DFT results

* Ca$_{3}$Pt$_{2}$Ga$_{9}$ (C2/m), $\mathrm{Ta_{Ca}}$ defect (16-fold site), site fraction 1/6: DFT-PBEsol density of states within about 0.4 eV of the Fermi energy 0.309 states/eV per atom
* Sr3Zn8Ga3 (P-1): optB88-vdW density of states within about 0.4 eV of the Fermi energy 0.424 states/eV per atom
* Sc4RhPt2Pd (R-3m), neutral Sc-on-Pd antisite, 32-atom cell: DFT-PBEsol density of states within about 0.4 eV of the Fermi energy 0.768 states/eV per atom
* Sr$_{2}$Rh$_{3}$Zn (R$\bar{3}$m): TM density of states within about 0.4 eV of the Fermi energy 0.909 states/eV per atom